Calculated properties

ωB97M-V//r²SCAN+rVV10 predicts that the reaction C2H5O* + H2O → EtOH + OH* at a full inhibitor layer of ethanol (bound by EtOH + OH* → C2H5O* + H2O; 3.4 per nm²) on model native oxide of W: a-WO₃, 4.1 OH nm⁻² (1.46 nm² cell) (remark: r2SCAN+rVV10 missed its lab check on layers' densities and losses; one patch of a glass that a learned potential made) has a reaction energy before product desorption, relative to the separated reactants of 0.28 eV, a reaction energy between isolated reactants and isolated products of 0.34 eV, a ΔE_rxn (separated reactants → separated products, surface annealed) of 0.20 eV and a ΔE_des (gaseous product) of 0.05 eV. r²SCAN+rVV10 predicts that the reaction O-[C3H9Si]* + AlH3(NMe3) → O-AlH2(NMe3)* + [C3H9Si]H (AlH3(NMe3) = trihydrido(trimethylamine)aluminium) at a full inhibitor layer of (dimethylamino)trimethylsilane (bound by SiMe3(NMe2) + H* → SiC3H9* + C2H7N; 2.8 per nm²), less one molecule per cell, on amorphous SiO₂ surface with an OH density of 4.1 nm⁻² (1.45 nm² cell) (remark: not checked against measurements; one patch of a glass that a learned potential made; the slab has a lower form) has a reaction energy before product desorption, relative to the separated reactants of -0.95 eV and a reaction energy between isolated reactants and isolated products of -0.43 eV. rev-vdW-DF2//r²SCAN+rVV10 gives the reaction C4H9S* + H* → BuSH at a full inhibitor layer of butanethiol (bound by BuSH + OH* → C4H9S* + H2O; 3.8 per nm²) on hydroxylated monoclinic HfO2(-111), with 2.3 terminal OH and 2.3 bridging OH per nm² (1.31 nm² cell) (remark: r2SCAN+rVV10 missed its lab check on layers' densities and losses) a reaction energy excluding product desorption of 0.55 eV, an overall reaction energy to the desorbed, non-interacting products of 1.71 eV and a ΔE_des (gaseous product) of 1.15 eV. optB88-vdW//r²SCAN+rVV10 gives the reaction [C8H17O3P]H* + MoO2Cl2 → [C8H17O3P]MoO2Cl* + HCl at a full inhibitor layer of octylphosphonic acid (bound by OctPO3H2 → OctPO3H2*; 4.5 per nm²), less one molecule per cell, on amorphous Al₂O₃ surface with an OH density of 7.2 nm⁻² (1.11 nm² cell) (remark: not checked against measurements; a chelated product may be lower; one patch of a glass that a learned potential made; the reference layer relaxed to a lower form; the slab has a lower form) a reaction energy between isolated reactants and isolated products of 0.21 eV.